Calculations on gaseous Ni(tmeda)Cl2 (tmeda: tetramethylethylenediamine) with ωB97M-V//PBE0-D3(BJ) yield an energy of the broken-symmetry singlet relative to the triplet of 70.3 kJ/mol.
With r²SCAN on r²SCAN+rVV10 geometries, we obtain for a surface O atom (bonded to Si, and to Mo of the adsorbate; accepting an H bond from O; 0.6 Å below the adsorbate-free surface's top heavy atom) beside the adsorbed product of the step O-H* + O-Mo(NtBu)2(NMe2)* → (O)2Mo(NtBu)2* + HNMe2 (earlier: Mo(NtBu)2(NMe2)2 binds at O-H and loses NMe2 as HNMe2) on amorphous SiO2 with 4.1 OH per nm² (coverage 0.69 per nm²) (remark: one small patch, and a learned potential made the glass; the surface is metastable, as it has a lower form; the product may have lower forms) a Bader charge of O (ground state) of -1.44 e and a Bader charge of O (with the core hole, counting its charge) of -0.85 e.
With r²SCAN, we obtain for a Ga atom (with a share of the trapped electrons; neighbours O at 1.91, 1.93 and 1.95 Å; nearest metal Ga at 2.45 Å; 1.14 Å from the defect) at an O vacancy holding one H (charge -1; as H on metal; the missing O was bonded to 3 Ga; nearest metals Ga at 1.1 Å, Ga at 1.6 Å, Ga at 2.5 Å, Ga at 3.1 Å and Ga at 3.4 Å) in amorphous Ga2O3 (remark: such values missed their lab check; a learned potential made the glass; metals trap two of the electrons, and in HSE06 such forms are almost never as stable as charge +1) a quadrupole coupling C_Q of ⁷¹Ga of -15.6 MHz and a field-gradient asymmetry η of 0.63.
With ωB97M-V/SMD//B3LYP-D4, we obtain for hydrolytic Si–N scission by liquid H2O in a Si(NH2)2F-NHSiH3 cluster representing silicon nitride (4 additional explicit water molecules, pure water, associative pathway, not the lowest one found) (remark: this method missed its lab check; ωB97M-V's Si-N barriers are far below those from measured etch rates) a Gibbs energy barrier at 25 °C (largest rise from the reactants or any minimum reached first) of 59.3 kJ/mol.